Formula & Symmetry & Method & Remark & Result & experimental value \\
\hline
triclinic MnHg₂KCl₈ & P-1 & r2SCAN+U+rVV10 & - & minimum manganese–chlorine bond distance d_min 2.26 Å; minimum mercury–chlorine bond distance d_min 2.49 Å; minimum potassium–chlorine bond distance d_min 3.14 Å & - \\
orthorhombic HgLiCl₃ & Cmc2₁ & r2SCAN+rVV10 & - & average Bader volume per Li atom 3.8 Å³; average Bader volume per Hg atom 20.9 Å³; average Bader volume per Cl atom 31.0 Å³ & - \\
tetragonal Au₈Ni₄Ba & I4/mmm & r2SCAN meta-GGA & - & DOS at the Fermi level (SOC included) 0.56 per eV per atom & - \\
Pb2CuCl6 & P21/c & r2SCAN+rVV10 & - & μ_Cu 0.58 Bohr magnetons & - \\
La6Ni6P17 & I-43m & r2SCAN meta-GGA & metallic, and in good metals electrons carry most of the heat & carrier thermal conductivity at 300 K according to the Wiedemann–Franz law 8.0 W/(m·K); K/G 1.65; longitudinal speed of sound 5.98 km/s; shear-wave speed cs 3.46 km/s; vm 3.84 km/s; θD 434 K; κL,min 1.0 W/(m·K) & Debye temperature 380 K (polycrystal, calorimetric, adiabatic calorimetry) \\
Cd2PdF8 & C2/m & r2SCAN meta-GGA & - & hole effective mass along a direction 18° from [101] 2.6 m_e; hole effective mass along a direction 22° from [10−1] 5.6 m_e; hole effective mass along the b axis 17 m_e & - \\
orthorhombic FeBa₂SbSe₅ & Pnma & r2SCAN+rVV10 & - & n(Sb 5p) per atom summed over filled states 2.5; n(Se 4p) per atom summed over filled states 4.9; occupied Se 4p band centre relative to the VBM -2.07 eV & - \\
ScHf2NbC4 & P2/m & r2SCAN meta-GGA & - & minimum niobium–carbon bond distance d_min 2.25 Å; minimum hafnium–carbon bond distance d_min 2.28 Å; minimum scandium–carbon bond distance d_min 2.30 Å & - \\
monoclinic ScFeKS₃ & P2₁/m & r2SCAN meta-GGA & - & calculated band gap 0.17 eV & - \\
ZrVO4 & P2/c & r2SCAN+U & - & stiffness matrix element C11 448 GPa; stiffness matrix element C12 145 GPa; stiffness matrix element C13 160 GPa; stiffness matrix element C22 304 GPa; stiffness matrix element C23 182 GPa; stiffness matrix element C33 419 GPa & - \\
tetragonal Pt₂NiV & I4/mmm & r2SCAN meta-GGA & - & plasma energy 3.93 eV; Fermi-surface rms average of vF 3.17 ×10⁵ m/s; electrical resistivity times electron MFP 11.3 ×10⁻¹⁶ Ω m²; minimum plasma frequency 3.43 eV; max. plasma freq. 4.16 eV; ρλ product along the best axis 10.1 ×10⁻¹⁶ Ω m² & - \\
orthorhombic Al₃Zn₈La₃ & Immm & r2SCAN meta-GGA & - & absorptive part of the interband relative permittivity at 0.5 eV 83; absorptive part of the interband relative permittivity at 0.75 eV 58; absorptive part of the interband relative permittivity at 1 eV 44; absorptive part of the interband relative permittivity at 1.25 eV 39; absorptive part of the interband relative permittivity at 1.5 eV 32; absorptive part of the interband relative permittivity at 2 eV 24 & - \\